HSE06 hybrid DFT gives Pb4CdSe5 (space group No. 71) a formation energy per atom of -0.6 eV/atom.
r2SCAN meta-GGA gives Ga2Al6N4Sb3As (space group No. 8) (uniaxial ε_[010] = +4.5%, ε_⊥ = 0) (remark: doubtful) a strain energy E_s of 11.04 meV atom⁻¹.
r2SCAN meta-GGA gives Fe2Pt5Zn (space group No. 139) (ferromagnetic order) a density of states within about 0.4 eV of the Fermi energy of 0.643 states/eV per atom, a spin polarisation near the Fermi level of -23.12 % and a largest on-site spin moment of 3.317 μB.
PET-OMat-S (machine-learned potential) gives Sr3Al2Cd4 (space group C2/m) (on the lattice of Sr3Al2Sn4) a bulk modulus of 28 GPa.